First-principles data

| formula | space group | case | method | remark | result |
|---|---|---|---|---|---|
| aluminum antimonide | - | Rh replacing Al | r²SCAN+rVV10 with HSE06 band edges | such peaks were too low in GaN | emission peak energy for radiative hole capture in charge state -1 0.80 eV |
| zinc-blende ZnS | F-43m | Nb on Zn's site | r²SCAN with HSE06 band edges | such peaks were too low in GaN | vertical emission energy for radiative electron capture by the +2 state 2.22 eV |